r2SCAN gives the O atom (of those within 4 Å) whose 1s level changes most at interstitial H (charge -1) in non-crystalline In–Ga–Zn oxide with [In]:[Ga]:[Zn] = 4:1:1 (remark: such values missed their lab check; a learned potential made the glass; some sites aren't minima in HSE06; some sites include a lasting rearrangement of the glass; most sites probably have a lower form) a mean absolute ¹⁷O NQCC (C_Q) for the 4 sites with a first coordination shell of 2 In and 1 Zn of 3.63 MHz, a ¹⁷O NQCC magnitude abs(C_Q), averaged over the 3 sites where it is bonded to 3 In of 5.32 MHz, a ¹⁷O NQCC magnitude abs(C_Q), averaged over the 4 sites where it is bonded to 4 In of 2.43 MHz and a mean absolute ¹⁷O NQCC (C_Q) for the 3 sites with a first coordination shell of 1 In and 2 Ga of 5.70 MHz. HSE06 on r2SCAN geometries predicts that a hydroxyl's O at interstitial H (charge +1) in non-crystalline In–Ga–Zn oxide with [In]:[Ga]:[Zn] = 2:1:3 (remark: such values missed their lab check; a learned potential made the glass; some sites include a lasting rearrangement of the glass) has an absolute value of C_Q(¹⁷O), averaged over 29 sites of 5.16 MHz, a 29-site minimum of the magnitude of C_Q = eQV_zz/h for O-17 of 2.97 MHz, a largest absolute ¹⁷O quadrupole coupling constant C_Q among 29 sites of 6.82 MHz, a 1σ scatter of absolute ¹⁷O C_Q values over 29 sites of 0.97 MHz, a mean absolute ¹⁷O NQCC (C_Q) for the 8 sites with a first coordination shell of 2 In and 1 Zn of 5.09 MHz and a ¹⁷O NQCC magnitude abs(C_Q), averaged over the 3 sites where it is bonded to 3 In of 5.50 MHz. r2SCAN gives a hydroxyl's O at interstitial H (charge +1) in non-crystalline In–Ga–Zn oxide with [In]:[Ga]:[Zn] = 3:1:2 (remark: such values missed their lab check; a learned potential made the glass; some sites aren't minima in HSE06; some sites include a lasting rearrangement of the glass) a ¹⁷O NQCC magnitude abs(C_Q), averaged over the 6 sites where it is bonded to 3 In of 5.37 MHz.